Calculated properties

| Crystal | Space group | System | Theory | Remark | Result |
|---|---|---|---|---|---|
| TbRuAsO | P4/nmm | - | r²SCAN | - | bulk elastic modulus 116 GPa |
| BaTh2N3 | C2/m | - | r²SCAN | - | net magnetization 0.00 Bohr magnetons per atom |
| Li2Pt4GeSi | P4/mmm | - | r2SCAN+rVV10 | - | formation energy per atom -0.69 eV/atom |
| cubic Lu2Ge2O7 | - | - | r2SCAN, with faces that a learned potential relaxed and DFT didn't | - | E_f (5 nm NP, from slabs relaxed by MLIP, not DFT) -2.658 eV/atom |
| TiAgB | P-3m1 | - | r²SCAN | - | atomic volume 13.1 Å³ per atom |
| BiCu24As7S32 | P-42m | - | r2SCANh | - | formation energy per atom -0.30 eV/atom |
| KPtAsS2 | P21 | (001)-oriented surface, against: InP | r2SCAN+rVV10 | - | ionisation energy I at the semilocal level 4.41 eV; electron affinity (semilocal DFT) 2.49 eV |
| NbO(AsO4) | Pna21 | - | r²SCAN | - | atomic volume 15.3 Å³ per atom |
| Ba3Al2As4 | C2/c | - | HSE06 | - | calculated direct band gap 1.62 eV; bandgap calculated with spin–orbit coupling (SOC) 1.59 eV |
| Ni3IrGe4 | Pm | (011)-oriented surface, NSP calculation | r2SCAN+rVV10 | - | surface energy γ 1.69 J m-2 |
| NaTaSe2 | P63/mmc | - | r2SCAN+rVV10 | - | bulk elastic modulus 75 GPa |
| SrLa2Bi3 | P-3m1 | - | r2SCAN+rVV10 | - | ρ 7.36 g/cc; energy above the lowest-energy combination of other phases 77 meV per atom; cohesive energy of the solid 4.14 eV/atom; total density of states (TDOS) at EF 0.64 per eV per atom |
| LaYO3 | C2/m | - | PBEsol | - | net magnetization 0.00 Bohr magnetons per atom |
| MnGeTe2 | R-3m | - | r²SCAN | - | ρ 6.13 g/cc; energy above the lowest-energy combination of other phases 94 meV per atom; cohesive energy of the solid 3.15 eV/atom |
| Zr6Sn2C | Fm-3m | - | r²SCAN | - | atomic volume 20.5 Å³ per atom |
| L12 YPd3 | Pm-3m | (221) surface | r²SCAN | - | electron work function 3.89 eV |
| Ca6Sb2Te3 | C2/m | - | r2SCAN+rVV10 | - | ρ 3.67 g/cc; energy above the lowest-energy combination of other phases 135 meV per atom; cohesive energy of the solid 3.88 eV/atom |
| Zr4NbHgCdTlB8 | P3m1 | - | PBEsol | - | formation energy per atom -0.78 eV/atom |
| Mn4Co3 | R-3 | - | r²SCAN | - | maximum atomic magnetic moment μ_max 3.44 μB; Js 1.83 T; absolute spin polarisation at the Fermi level 85 %; energy by which FM order is favored over the best competing order -116 meV per magnetic atom |
| Ba2LaAlO5 | Fmmm | - | HSE06 | - | calculated direct band gap 4.44 eV |
| Bi16Ge2Si10O49 | P1 | - | HSE06 | - | formation energy per atom -1.88 eV/atom |
| ScRh5In4 | C2/m | - | r²SCAN | - | net magnetization 0.00 Bohr magnetons per atom |
| WPt | Pmmn | - | r²SCAN | - | net magnetization 0.00 Bohr magnetons per atom |
| ThBi2 | Pnma | - | r2SCAN+rVV10 | - | net magnetization 0.00 Bohr magnetons per atom |
| Al2Ge3O9 | P321 | carriers: electrons | HSE06 | - | effective mass m* of electrons along the axis of smallest mass from the HSE06 hybrid functional 0.41 m₀; HSE06 conduction-band effective mass in the heavy-mass direction 0.54 m₀; assured electron density-of-states effective mass (HSE06) 0.48 m₀; electron complexity factor (HSE06) 1; assured electron Fermi-surface complexity factor Nv*K* at the HSE06 level 1; minimum vertical separation between the two lowest conduction bands near the CBM (HSE06) 1.71 eV |
| trigonal Te | P3121 | (02-21) surface | r2SCAN+rVV10 | - | surface energy γ 0.29 J m-2 |
| Ba2Nd2Fe4O11 | Cmmm | - | r2SCAN+U | 4f moments left out | maximum atomic magnetic moment μ_max 3.84 μB; Js 0.00 T; energy by which FM order is favored over the best competing order -294 meV per magnetic atom |
| W2MoSe3S3 | Cmc21 | - | HSE06 | - | calculated bandgap 1.45 eV |
| Hf3(BO3)4 | I-43d | - | r²SCAN | - | G 24 GPa; Young's modulus of elasticity 66 GPa |
| CrTi17O36 | Cm | - | r2SCAN+U | - | atomic volume 11.4 Å³ per atom |
| Ti3Pt2CuInSn2 | Imm2 | (130)-oriented surface | r²SCAN | - | surface energy γ 1.85 J m-2 |
| Rb2BaSi2Te2O12 | R-3 | - | r2SCAN+rVV10 | - | ρ 5.01 g/cc; energy above the lowest-energy combination of other phases 69 meV per atom; cohesive energy of the solid 4.91 eV/atom |